Simulation summary

Formula & System & Method & Remark & 0/-1 CTL referenced to the 4H-SiC VBM [eV] \\
\hline
Si vacancy with added H near the interface of nitrided SiO2 on 4H-SiC(11-20) & Δz = 2.2 Å into 4H-SiC from interface 1 & HISS & one site in one model; a broken-symmetry spin state; the same calculation in HSE06 missed its lab check & 1.90 \\